Formula	Space group	Method	n_∞	High-frequency dielectric constant ε_∞	Real refractive index (589 nm)	Birefringence in the long-wavelength limit	Birefringence (λ = 589 nm)	Abbe value
BaTiNb2O8	C2/m	r²SCAN shifted to the HSE06 gap	1.94	3.77	1.99	0.041	0.039	28